Calculated properties

When Dy₅S₇ (space group C2/m) is calculated with r²SCAN+rVV10 (remark: 4f moments left out), the total magnetic moment per atom is 0.0 μB/atom. We ran r²SCAN+rVV10 on AgCuHgZnBr6 (space group C2) and found that its total magnetic moment per atom is 0.0 μB/atom.